First-principles data

[r²SCAN] non-crystalline InGaZnO4, O atom (bonded to 1 In, 1 Ga and 2 Zn; 3.50 Å from the defect) at an O vacancy holding two H (charge +2; as one H on metal and a hydroxyl; the missing O was bonded to 2 In, 1 Ga and 1 Zn; nearest metals Ga at 2.0 Å, In at 2.2 Å, Zn at 2.5 Å, In at 2.5 Å and Zn at 3.2 Å) (remark: not checked against measurements; a learned potential made the glass; without the cell's charged background, about 0.2 eV higher per unit of positive charge; with the core hole its sign may differ): initial-state ΔBE(O 1s) vs. the O mean in the defect-free film = 0.57 eV, defect-induced initial-state shift in the O 1s binding energy of the same atom = -0.17 eV